First-principles data

## dissociation of adsorbed CH₃CH₂C(O)CHCCHCHCH into adsorbed CH₃CHC(O)CHCCHCHCH and H on Ru(0001)
harmonic transition-state theory on RPBE//rev-vdW-DF2 results
log10(k_f/s⁻¹) at 200 °C: 9.6
log10(k_f/s⁻¹) at 300 °C: 10.1
log10(k_f/s⁻¹) at 400 °C: 10.5
log10 of the backward rate constant in site⁻¹ s⁻¹ at 300 °C and unit coverages: 7.2

## cubic zinc-blende AlN with 8.33% of the cations substituted by Mg and 8.33% by Hf, fully relaxed, single Al₄₀Mg₄Hf₄N₄₈ SQS
r2SCAN+rVV10 results
effective CN of N: 3.9
average length of bonds to N: 1.915 angstrom

## H-covered Si(001)-2×1, reaction GaCl3(g) + H* → GaCl2* + HCl(g) (exchange with a surface group; the two bonds swap partners) at a surface Si atom, 2.36 nm² cell
transition-state theory on RPBE//r2SCAN+rVV10 results
remark: not checked against measurements
log10 of the reaction rate per free site in s⁻¹ from the gas at 1 Torr and 400 °C: -8.3
log10 of the reaction rate per free site in s⁻¹ from the gas at 1 Torr and 600 °C: -5.8
log10 of the reaction rate per free site in s⁻¹ from the gas at 1 Torr and 800 °C: -4.2
log10 of the reaction rate per free site in s⁻¹ from the gas at 1 Torr and 1000 °C: -3.1

## low-density a-InGaZnO₄ model with ρ = 4.75 g·cm⁻³, O atom (neighbours Ga at 1.83 Å (which has 3 O), Ga at 1.91 Å (4 O), In at 2.17 Å (5 O); 3.24 Å from the defect) at an O vacancy (charge +1; the missing O was bonded to 1 In and 1 Ga; nearest metals Ga at 1.9 Å, In at 1.9 Å, In at 3.2 Å, Zn at 3.5 Å and Zn at 3.9 Å)
LAK on r2SCAN geometries results
remark: a learned potential made the glass; this form is never the stable one in HSE06
local s spin magnetization inside the PAW sphere: 0.005 electrons
atomic p spin population (PAW sphere): 0.061 electrons

## the aqueous half-reaction [RuO4] + H2O + H⁺ + e⁻ ⇌ [RuO3(OH)(H2O)]
LC-ωPBE-D3(BJ)/SMD//B3LYP-D4 with no outer waters results
remark: the same calculation in ωB97M-V/SMD missed its lab check; the method's mean absolute error on like measurements is 0.44 V
standard reduction potential E° versus the standard hydrogen electrode: 1.16 V

## gaseous ZnMe(SiCl3), name: methyl(trichlorosilyl)zinc
binary-encounter-Bethe (BEB) theory on Hartree-Fock orbitals with an ωB97M-V threshold results
remark: not checked against measurements
electron-impact ionisation rate coefficient for Maxwellian electrons at kT = 2 eV: 3.5e-16 m³/s
electron-impact ionisation rate coefficient for Maxwellian electrons at kT = 3 eV: 3.1e-15 m³/s
electron-impact ionisation rate coefficient for Maxwellian electrons at kT = 5 eV: 2.2e-14 m³/s
electron-impact ionisation rate coefficient for Maxwellian electrons at kT = 10 eV: 1.2e-13 m³/s

## tetragonal CuAl₂ (I4/mcm), free-standing 1.87 nm thick (101) film, 30 atomic layers, Al termination top and bottom, bulk-truncated d_12(Al–Cu) = 0.34 Å, 300 K, I ∥ [11̄1̄], site-projected within atomic spheres
r2SCAN meta-GGA results
fraction of the ballistic conductance carried by layer 13 from the top (Al): 2.2 %
fraction of the ballistic conductance carried by layer 14 from the top (Cu): 5.8 %
fraction of the ballistic conductance carried by layer 15 from the top (Al): 2.4 %

## the gas-phase dissociative ionization e⁻ + SF3Br → SF3⁺ + Br + 2 e⁻
r2SCAN-D4//ωB97X-D3(BJ) results
remark: not checked against measurements
thermochemical threshold E_th(0 K): 10.35 eV

## O/W(110) with 4.7 O atoms nm⁻² adsorbed on the originally clean surface, 0.85 nm² supercell
r2SCAN+rVV10 results
remark: from a provisional projection
average back-bond ICOHP to W before surface modification (bonds that stay intact, surface W that receives 1 added O): -2.60 eV
⟨ICOHP⟩ of intact W–W backbonds, after modification, surface W with 1 added O: -2.41 eV

## short-circuited SrVO₃(001)/Hf₀.₅Zr₀.₅O₂(001)/SrVO₃(001) capacitor with a polar Pca2_1 film and SrO-terminated electrodes, 8 cation planes thick, ordered alloy, cubic perovskite SrVO3 strained to fit the film, abrupt single-domain model, polarization counted from cubic fluorite, at the interface that the polarization points toward
r2SCAN+rVV10 results
remark: not checked against measurements; the electrode is strained by up to 6.8%
areal density of O(film)–Sr(electrode) contacts: 7.6 per nm²
minimum distance between O in the film and Sr in the electrode: 2.46 angstrom
mean separation of film O and electrode Sr atoms in contact across the interface: 2.46 angstrom
areal density of Zr(film)–Sr(electrode) contacts: 15.1 per nm²
minimum distance between Zr in the film and Sr in the electrode: 3.55 angstrom
mean separation of film Zr and electrode Sr atoms in contact across the interface: 3.65 angstrom

## interstitial C at the coincidence interface of B20 CoSi(001) with Ru(0001), one solute atom per 0.96 nm², matched at 5:15 surface cells, rotated by 11.6°, Ru strained by 2.5% and -1.4%
r2SCAN meta-GGA results
remark: not checked against measurements; an idealized interface, with no sites tried inside the Ru; the host has moments that may be an artifact; the interface was relaxed in a higher electronic state
ground-state-site segregation energy from an interstitial site in bulk CoSi (negative if energetically favourable): -3.33 eV

## Mo (Im-3m), solute Si on the (110) surface, unreconstructed, with the step along [1-11], on the vicinal (5 4 -1) surface with terraces 11.5 Å wide, one Si per 8.1 Å of step, with Si as an adatom on the terrace
DFT (PBEsol) results
remark: converged only to about 0.04 eV
work function change relative to the clean surface: 0.05 eV

## cubic NiAl (Pm3̄m), free-standing 3.04 nm thick (110) film, 15-monolayer film, J ∥ [001], 300 K
r2SCAN meta-GGA results
remark: not checked against measurements
ballistic conductance per unit width: 36.9 G₀/nm
ballistic Landauer conductance per cross-sectional area G/A: 0.942 ×10¹⁵ S/m²
(G_bal/A)/(G_bal/A)_bulk: 0.954
conductivity normalised by its bulk value at the same constant τ: 0.843

## Al in place of one Ru atom in the top plane of the Al/Ru-terminated RuAl(110) surface
rev-vdW-DF2 results
vertical position of Al above the clean surface's outermost atoms: 0.10 angstrom
off-site displacement of Al: 0.12 angstrom
distance from the Al atom to its nearest Al neighbor: 2.69 angstrom
r(Al–nearest Ru): 2.82 angstrom
Bader charge of the aluminum atom: 0.48 e
maximum host-atom displacement: 0.18 angstrom

## Ce-doped monoclinic Hf₀.₅Zr₀.₅O₂ (P21/c) with 6.25% of cation sites substituted, epitaxially strained to the (001) plane of the polar phase at +2% biaxial strain, in its own lowest-energy orientation, single Hf₁₅Zr₁₅Ce₂O₆₄ SQS
DFT-LDA results
remark: not checked against measurements
relative energy with respect to the ferroelectric Pca2_1 film: -61.7 meV per formula unit

## amorphous HfO2 with 6.7 F per nm², reaction Hf* + PMe3(g) → Hf(PMe3)* at a top Hf atom (originally bonded to 5 F and 1 O), 1.19 nm² cell
rev-vdW-DF2//r2SCAN+rVV10 results
remark: not checked against measurements; a state may be metastable; one patch of a glass that a learned potential made; the surface is metastable, as it has a lower form
reaction energy of ligand uptake: -1.07 eV